Calculated properties

Mg1 N2 Ti1 (I-42d) | r²SCAN | ρ 3.33 g/cc | E_coh per atom 5.44 eV/atom
Al1 Ba4 O8 V1 (Pc) | r²SCAN | ρ 5.29 g/cc | decomposition energy ΔE_d (compound minus competing phases) -11 meV/atom | E_coh per atom 5.91 eV/atom
YMgZn2 (Fm-3m) | r²SCAN | ρ 5.19 g/cc | decomposition energy ΔE_d (compound minus competing phases) -23 meV/atom | E_coh per atom 2.56 eV/atom | total DOS at the Fermi energy 0.32 per eV per atom
Bi3S4Cl (P21/m) | r²SCAN | ρ 6.07 g/cc | decomposition energy ΔE_d (compound minus competing phases) 5 meV/atom | E_coh per atom 3.03 eV/atom
Al1 Hf1 La1 O6 Sr1 (R3) | r²SCAN | ρ 7.17 g/cc | decomposition energy ΔE_d (compound minus competing phases) 41 meV/atom | E_coh per atom 6.87 eV/atom
In2ClF2 (I4/mmm) | r2SCAN+rVV10 | ρ 5.54 g/cc | decomposition energy ΔE_d (compound minus competing phases) 148 meV/atom | E_coh per atom 3.45 eV/atom | total DOS at the Fermi energy 0.35 per eV per atom
ordered GaSb0.5As0.5 (Pna21) | r2SCAN+rVV10 | ρ 5.52 g/cc | decomposition energy ΔE_d (compound minus competing phases) 26 meV/atom | E_coh per atom 3.28 eV/atom
Dy1 Se2 Tl1 (R-3m) | r2SCAN+rVV10 | ρ 7.68 g/cc | decomposition energy ΔE_d (compound minus competing phases) -54 meV/atom; vs expt.: density = 7.44 g/cm³ (α-NaFeO2 type, X-ray)
Ca2 O3 V1 (P-3m1) | r2SCAN+U | ρ 4.03 g/cc | decomposition energy ΔE_d (compound minus competing phases) 27 meV/atom
Bi1 Nb3 Ni1 O13 Pb3 (Cc) | r²SCAN | ρ 7.71 g/cc | decomposition energy ΔE_d (compound minus competing phases) 24 meV/atom | E_coh per atom 5.53 eV/atom
Pb5Bi4Sn2Te13 (P-1) | r²SCAN | ρ 7.23 g/cc | decomposition energy ΔE_d (compound minus competing phases) 29 meV/atom | E_coh per atom 2.81 eV/atom
Cu2 Se4 Ti1 Zn1 (I-42m) | r²SCAN | ρ 5.26 g/cc | E_coh per atom 3.72 eV/atom
double perovskite Sr2YIrO6 (P21/c) | r²SCAN | ρ 6.68 g/cc | decomposition energy ΔE_d (compound minus competing phases) -20 meV/atom | E_coh per atom 5.79 eV/atom | total DOS at the Fermi energy 0.32 per eV per atom
MgAl2SiN4 (Pmn21) | r2SCAN+rVV10 | ρ 3.23 g/cc | decomposition energy ΔE_d (compound minus competing phases) 4 meV/atom | E_coh per atom 5.71 eV/atom
As3 B4 Si1 (I-42m) | r²SCAN | ρ 4.56 g/cc | decomposition energy ΔE_d (compound minus competing phases) 180 meV/atom | E_coh per atom 4.72 eV/atom | total DOS at the Fermi energy 0.19 per eV per atom
CaCu2SnO4 (C2/m) | r²SCAN | ρ 5.11 g/cc | decomposition energy ΔE_d (compound minus competing phases) 50 meV/atom | E_coh per atom 4.75 eV/atom